WMoS2Se2 (No. 8), free-standing 2D crystal, 2 layers thick by PBE+D3(BJ) → mean NN distance 2.443 Å, vertical distance between the top and bottom atoms 9.697 Å, avg. interlayer spacing 6.241 Å
CoFe (No. 166), (11-20) surface plane, 7.5 Å thin film by WC → net spin moment 2.1 μB per atom
FeB-type ZrGe, (100) surface plane, 3.5 Å thin film by PBE → work function Φ 3.2 eV
TiSiC2 (No. 186), (10-10) surface plane, 13.8 Å thin film by PBE → ionization potential 3.3 eV
rhombohedral graphite (C), free-standing 2D crystal, 2 layers thick by r2SCAN+rVV10 → cleaving energy 0.4 J m-2
MgScGaO4 (No. 160) by LDA → lattice constant a 3.269 Å, lattice parameter c 24.80 Å, volumetric mass density 4.407 g/cc, mean NN distance 1.952 Å, average distance from Ga to its 5 nearest neighbors 1.906 Å
LaRu2P2 (No. 139), (100) surface plane, 8.1 Å thin film by LDA → D(E) averaged from about 0.2 eV below to about 0.2 eV above EF 0.683 states/eV per atom
K5Sr2As3 (I4/mmm) by PBE+D3(BJ) → electron effective mass m* 0.15 m_e
Al4AsSb3 (No. 121), neutral Sb antisite on the Al site (Sb_Al), 32-site supercell, all Δμ = 0 relative to the elemental phases by r2SCAN → formation energy E_f 2.1 eV
W2S3Se (Pmm2), neutral W vacancy (site 4 of 4), 24-atom cell by RPBE → computed energy separation between the highest filled and lowest empty states 0.000 eV
ThRu2Ge2 (No. 139), (100) surface plane, 8.5 Å thin film by LDA (remark: doubtful: it includes the strain energy of another functional's geometry) → γ_surf 2.1 J m-2
MnAu2 (I4/mmm) by r2SCAN → D(E) averaged from about 0.4 eV below to about 0.4 eV above EF 0.328 states/eV per atom, near-EF spin polarization -9.53 %, maximum local spin moment 4.176 Bohr magnetons [experiment: ordered moment 3 μB (CaC2 type, for Mn)]